| Formula | Space group | Theory | Result |
|---|---|---|---|
| rhombohedral KTc(SO₄)₂ | R-3 | r2SCAN | magnetisation 0.15 T |
| CaHf2F11 | Ibam | r2SCAN | magnetisation 0.056 T; spin polarisation at Fermi level -100 % |